Calculated properties

formula, space group, case, theory, remark, result
La2GaTe, R-3m, "(11-20) surface, 6.5 Å film", r²SCAN+SOC, -, DOS within ~0.2 eV of EF 0.775 states/eV per atom
Ba2AgIn2, C2/m, -, HISS, -, DOS within ~0.2 eV of EF 0.484 states/eV per atom
Sr2Pt3Zn6, -, "film with its surfaces parallel to the (10-10) planes, thickness ≈ 13 Å, indices referred to the ordered cell, Au substituted for the outermost Pt", DFT-LDA, -, DOS within ~0.2 eV of EF 0.423 states/eV per atom
BaAu2BiSb, P4/nmm, -, HSE, -, DOS within ~0.2 eV of EF 0.342 states/eV per atom
Ta2WB2(100) slab, P4/mbm, 12.1 Å thick, r²SCAN, -, DOS within ~0.2 eV of EF 0.427 states/eV per atom
InSnSb(11-20) slab, R3m, 4.2 Å thick, DFT-LDA, doubtful, DOS within ~0.2 eV of EF 0.425 states/eV per atom
L21 TiPd2Sn(110) slab, -, 6.8 Å thick, TM, -, DOS within ~0.2 eV of EF 0.990 states/eV per atom
Ca3PdZn8(100) slab, C2/m, 8.7 Å thick, GGA-PBEsol, -, DOS within ~0.2 eV of EF 0.506 states/eV per atom
CaYAuAg, F-43m, -, r²SCAN, -, DOS within ~0.2 eV of EF 0.655 states/eV per atom; average vF 6.084 10⁵ m/s
TiNiAl2, Cmcm, "(001) surface, 6.2 Å film", r²SCAN, -, DOS within ~0.2 eV of EF 1.037 states/eV per atom
HgAsP, P3m1, -, HISS, -, DOS within ~0.2 eV of EF 0.064 states/eV per atom
La4Ag2O, I4/mmm, -, HSE, -, DOS within ~0.2 eV of EF 0.697 states/eV per atom
MgCdTe2, C2/m, -, r²SCAN, -, DOS within ~0.2 eV of EF 0.181 states/eV per atom
AuSn5P4(100) slab, I4/mmm, 7.8 Å thick, r²SCAN, -, DOS within ~0.2 eV of EF 0.351 states/eV per atom
La4RuAu(100) slab, C2/c, 8.3 Å thick, vdW-DF2, -, DOS within ~0.2 eV of EF 1.313 states/eV per atom
FeCo2Ni(110) slab, P4mm, 7.0 Å thick, HSE, -, DOS within ~0.2 eV of EF 0.359 states/eV per atom; spin polarization around the Fermi energy -44.05 %; largest atomic spin magnetic moment 3.335 Bohr magnetons